Within rev-vdW-DF2, W in place of one Ti atom 1.3 Å below the Si-terminated C49-TiSi2(021) surface (axes a < c < b) (remark: the real surface would probably be partly covered by its own adatoms) is found to have a vertical offset of W above the highest atoms of the clean substrate of -1.42 angstrom, a W displacement from the ideal lattice site of 0.14 angstrom, a shortest W–Si distance of 2.51 angstrom, a shortest W–Ti distance of 3.20 angstrom, an AIM atomic charge q_W of 0.17 e and a largest atomic displacement in the host lattice of 0.14 angstrom.